PBEsol run on Ge(100)-(2×1) with 0.5 ML OH and 0.5 ML H (one of each on every dimer, OH all on one side of the row), band of the N-C stretch of CH3 bonded to N (mixed with the N-C stretch of CH2 bonded to C and N; the higher in wavenumber of 2 such; 3 modes per cell) at the reacting site after the step O-H* + Hf(NEtMe)4 → O-Hf(NEtMe)3* + HNEtMe, supercell cross-section 1.3 nm² (remark: the product may have lower forms) finished: intensity-weighted harmonic frequency ΣI_iω_i/ΣI_i = 1149 1/cm
rev-vdW-DF2 run on β-Si3N4(0001) with 6.0 NH2 and 6.0 NH per nm², band of the Si-N stretch of NH2 bonded to Si (mixed with the motion of the slab's own bonds; 7 modes per cell) at the reacting site before the step N-H* + MoCl5 → N-MoCl4* + HCl, 1.5 nm² cell (remark: such values missed their lab check in r2SCAN+rVV10) finished: intensity-weighted harmonic frequency ΣI_iω_i/ΣI_i = 809 1/cm
PBEsol run on α-cristobalite SiO2(101) with 4.9 single silanols per nm², band of the torsion of OH bonded to Si (one mode per cell) at the reacting site after the step O-H* + SiMe3(OMe) → O-SiMe2(OMe)* + CH4, 1.6 nm² cell (remark: such values missed their lab check in r2SCAN+rVV10; the product may have lower forms; less sure, as it couples to atoms that were held) finished: harmonic vibrational frequency = 634 1/cm
rev-vdW-DF2 run on (10-10) surface of AlN with one NH2 group bonded to each outermost aluminum and one hydrogen atom to each outermost nitrogen, band of the N-H stretch of weakly hydrogen-bonded NH bonded to Al and Hf (one mode per cell) at the reacting site before the step N-H* + N-Hf(NH2)3* → (N)2Hf(NH2)2* + NH3 (earlier: HfCl4 binds at N-H and loses Cl as HCl, then NH3 replaces the grafted group's Cl with NH2, releasing HCl (three times)), supercell cross-section 0.9 nm² finished: harmonic vibrational frequency = 3317 1/cm
r²SCAN+rVV10 run on bare hexagonal-structure La2O3(0001) slab, band of the umbrella of CH3 bonded to Si (3 modes per cell) at the reacting site after the step SiMe3(NMe2) → SiMe3* + NMe2*, supercell cross-section 1.2 nm² (remark: such values missed their lab check in r2SCAN+rVV10; the product may have lower forms) finished: intensity-weighted harmonic frequency ΣI_iω_i/ΣI_i = 1270 1/cm, vibrational wavenumber in the harmonic approximation with hydrogen exchanged for deuterium = 1006 1/cm
HSE06 at r²SCAN's lattice run on zincblende indium phosphide, P_In defect, charge +1, Td symmetry, local vibrational mode: the 2nd highest of 4, mostly of atoms other than the defect's P, 3-fold degenerate, in a phonon gap (remark: its lab check passed, but had no case like this; the structure changed as it relaxed; the cell may be too small) finished: harmonic frequency calculated in the 64-atom host supercell with one k-point = 280 1/cm
HSE06 run on tungstenite (tungsten disulfide) (P6_3/mmc), H_i-V_W, 2H polytype, at the measured lattice, charge 0, Cs symmetry, local vibrational mode: the highest of 3, mainly a stretch of S-H finished: harmonic frequency = 2612 1/cm
HSE06 at r²SCAN's lattice run on wurtzite GaN (P63mc), Al on Ga's site next to interstitial Be, charge +2, Cs symmetry, local vibrational mode: the highest of 10 found about its light atoms (remark: further local modes may be missing) finished: harmonic frequency = 868 1/cm
PBEsol run on zinc-blende ZnS(110), with one H2S for each top Zn, a third of them split into SH and H, band of the rock of CH3 bonded to Si (the highest in wavenumber of 3 such; 3 modes per cell) at the reacting site after the step S-H* + SiMe3(NMe2) → S-SiMe3* + HNMe2, 1.2 nm² cell (remark: the product may have lower forms) finished: intensity-weighted harmonic frequency ΣI_iω_i/ΣI_i = 831 1/cm
r²SCAN run on zinc-blende GaP (F-43m), Be on Ga's site, charge -1, Td symmetry, local vibrational mode: the highest of 3, 3-fold degenerate finished: harmonic frequency = 513 1/cm, harmonic frequency calculated in the 64-atom host supercell with one k-point = 492 1/cm
r²SCAN+rVV10 run on adsorbate-free Mo(110), band of the antisymmetric deformation of CH3 bonded to Ga (2 modes per cell) at the reacting site after the step GaMe3 → GaMe2* + Me*, supercell cross-section 1.1 nm² (remark: such values missed their lab check in r2SCAN+rVV10; the product may have lower forms) finished: intensity-weighted harmonic frequency ΣI_iω_i/ΣI_i = 1433 1/cm, vibrational wavenumber in the harmonic approximation with hydrogen exchanged for deuterium = 1038 1/cm
r²SCAN+rVV10 run on bare Au(111), band of the rock of CH3 bonded to N (the highest in wavenumber of 4 such; one mode per cell) at the reacting site after the step SiMe3(NMe2) → SiMe3* + NMe2*, 1.2 nm² cell (remark: such values missed their lab check in r2SCAN+rVV10; the real surface's full reconstruction is left out; the product may have lower forms) finished: harmonic vibrational frequency = 1201 1/cm, vibrational wavenumber in the harmonic approximation with hydrogen exchanged for deuterium = 1042 1/cm
r²SCAN+rVV10 run on hydroxylated alpha-Al2O3 (0001) carrying 15.3 × 10¹⁴ bridging OH/cm², band of the O-C stretch of CH3 bonded to O (2 modes per cell) at the reacting site after the step O-H* + SiPh(OMe)3 → O-SiPh(OMe)2* + MeOH, supercell cross-section 1.4 nm² (remark: such values missed their lab check in r2SCAN+rVV10; the product may have lower forms) finished: intensity-weighted harmonic frequency ΣI_iω_i/ΣI_i = 1099 1/cm
r²SCAN+rVV10 run on amorphous InGaZnO4 with 6.9 OH per nm², band of the In-O stretch of O bonded to two Ga and In (mixed with the Ga-O stretch of O bonded to two Ga and In; skeletal bend at Ga bonded to five O; one mode per cell) at the reacting site before the step O-GaMe2* + H2O → O-GaMe(OH)* + CH4 (earlier: GaMe3 binds at O-H and loses Me as CH4), 1.2 nm² cell (remark: such values missed their lab check in r2SCAN+rVV10; one small patch, and a learned potential made the glass) finished: harmonic vibrational frequency = 672 1/cm, vibrational wavenumber in the harmonic approximation with hydrogen exchanged for deuterium = 681 1/cm
PBEsol at r²SCAN's lattice run on 4H-silicon carbide (P6_3mc), S_Si defect, 4H polytype, charge 0, Cs symmetry, local vibrational mode: the highest of 4 found about its light atoms, mostly of atoms other than the defect's S, in a phonon gap (remark: its lab check passed, but had no case like this) finished: harmonic frequency = 712 1/cm
rev-vdW-DF2 run on amorphous HfO2 with 6.7 OH per nm², band of the antisymmetric Mo-O stretch of O bonded to Hf and Mo (one mode per cell) at the reacting site after the step O-H* + MoO2Cl2 → O-MoO2Cl* + HCl, 1.2 nm² cell (remark: such values missed their lab check in r2SCAN+rVV10; one small patch, and a learned potential made the glass; the product may have lower forms) finished: harmonic vibrational frequency = 766 1/cm